DFT (r2SCAN) gives V<sub>7</sub>Ru<sub>5</sub> (Cmmm, No. 65) a mean Bader effective charge Q<sub>B</sub> of V of 0.89 e and a mean Bader effective charge Q<sub>B</sub> of Ru of -1.24 e.
DFT (r2SCAN) predicts that La5Si3P (P63/mcm) has a mean Bader effective charge Q<sub>B</sub> of La of 1.45 e, a mean Bader effective charge Q<sub>B</sub> of Si of -1.87 e and a mean Bader effective charge Q<sub>B</sub> of P of -1.64 e.
DFT (r2SCAN) predicts that Al2GeO4 (Ama2) has a mean Bader effective charge Q<sub>B</sub> of Al of 2.57 e, a mean Bader effective charge Q<sub>B</sub> of Ge of 1.35 e and a mean Bader effective charge Q<sub>B</sub> of O of -1.62 e.
DFT (r2SCAN) gives Zr<sub>6</sub>AgSb<sub>2</sub> (P-62m, No. 189) a mean Bader effective charge Q<sub>B</sub> of Zr of 0.98 e, a mean Bader effective charge Q<sub>B</sub> of Ag of -2.11 e and a mean Bader effective charge Q<sub>B</sub> of Sb of -1.87 e.
DFT (r2SCAN) gives elpasolite K<sub>2</sub>NaAlH<sub>6</sub> a mean Bader effective charge Q<sub>B</sub> of K of 0.80 e, a mean Bader effective charge Q<sub>B</sub> of Na of 0.82 e, a mean Bader effective charge Q<sub>B</sub> of Al of 2.35 e and a mean Bader effective charge Q<sub>B</sub> of H of -0.80 e.
DFT (r2SCAN) predicts that Ca<sub>5</sub>Mg<sub>2</sub>Ni<sub>2</sub> (Cmce, No. 64) has a mean Bader effective charge Q<sub>B</sub> of Ca of 1.18 e, a mean Bader effective charge Q<sub>B</sub> of Mg of -1.12 e and a mean Bader effective charge Q<sub>B</sub> of Ni of -1.83 e.
DFT (r2SCAN) predicts that Ni<sub>2</sub>Cu<sub>2</sub>Zn<sub>7</sub> (Imm2, No. 44) has a mean Bader effective charge Q<sub>B</sub> of Ni of -0.40 e, a mean Bader effective charge Q<sub>B</sub> of Cu of -0.19 e and a mean Bader effective charge Q<sub>B</sub> of Zn of 0.17 e.
r2SCAN+rVV10 predicts that C<sub>20</sub>H<sub>20</sub>Cl<sub>4</sub>CuN<sub>14</sub> (P-1, No. 2) has a mean Bader effective charge Q<sub>B</sub> of Cu of 1.04 e, a mean Bader effective charge Q<sub>B</sub> of C of 0.52 e, a mean Bader effective charge Q<sub>B</sub> of N of -0.90 e, a mean Bader effective charge Q<sub>B</sub> of H of 0.14 e and a mean Bader effective charge Q<sub>B</sub> of Cl of -0.41 e.
r2SCAN+rVV10 predicts that C<sub>16</sub>H<sub>20</sub>Gd<sub>2</sub>O<sub>20</sub>S<sub>2</sub> (P-1, No. 2) has a mean Bader effective charge Q<sub>B</sub> of Gd of 2.32 e, a mean Bader effective charge Q<sub>B</sub> of H of 0.42 e, a mean Bader effective charge Q<sub>B</sub> of C of 0.40 e, a mean Bader effective charge Q<sub>B</sub> of O of -1.31 e and a mean Bader effective charge Q<sub>B</sub> of S of 3.39 e.
DFT (r2SCAN) gives BaRhPuS<sub>3</sub> (Cmcm, No. 63) a mean Bader effective charge Q<sub>B</sub> of Ba of 1.45 e, a mean Bader effective charge Q<sub>B</sub> of Rh of 0.00 e, a mean Bader effective charge Q<sub>B</sub> of Pu of 1.77 e and a mean Bader effective charge Q<sub>B</sub> of S of -1.08 e.
DFT (r2SCAN) gives Ag2MgCr2O8 (Amm2) a mean Bader effective charge Q<sub>B</sub> of Ag of 0.86 e, a mean Bader effective charge Q<sub>B</sub> of Mg of 1.76 e, a mean Bader effective charge Q<sub>B</sub> of Cr of 2.16 e and a mean Bader effective charge Q<sub>B</sub> of O of -0.97 e.
DFT (r2SCAN) predicts that ZnAlB (P3m1, No. 156) has a mean Bader effective charge Q<sub>B</sub> of Zn of -0.46 e, a mean Bader effective charge Q<sub>B</sub> of Al of 1.56 e and a mean Bader effective charge Q<sub>B</sub> of B of -1.10 e.